First-principles data

| Crystal | Symmetry | System | Method | Density of states within about 0.2 eV of the Fermi energy [states/eV per atom] |
|---|---|---|---|---|
| Au3AgPb4 | R3 | keeping the Au3AgSn4 lattice | DFT (LDA) | 0.387 |